Simulation summary

We ran RPBE//rev-vdW-DF2 on HCOOH on the (0001) face of ruthenium precovered by 1,3-cyclohexadiene at 1.3 per nm² (1.59 nm² cell, chd: 1,3-cyclohexadiene) (remark: the same calculation in rev-vdW-DF2 missed its lab check on clean surfaces; the search may have missed a lower arrangement of the layer; the clean surface's cell may differ in width) and found that its change in adsorbate binding energy from the clean surface (positive = weakened, negative = strengthened) is 0.18 eV.